When orthorhombic Y₂Pd₃Sn₅ in No. 36 is calculated with DFT (r2SCAN), the total magnetic moment per atom is 0.00 μ_B/atom.

We ran r2SCAN+rVV10 on rhombohedral Rb₃Ag₃Bi₂ in No. 166 and found that its total magnetic moment per atom is 0.00 μ_B/atom.

We ran DFT (r2SCAN) on tetragonal BaSrMo₂O₆ in No. 123 and found that its E_form is -2.64 eV atom⁻¹.

When TiO2 (I41/amd) is measured, the band gap is 3.2 eV (anatase). We ran DD-r2SCANH on anatase (titanium dioxide) and found that its calculated bandgap energy is 3.94 eV.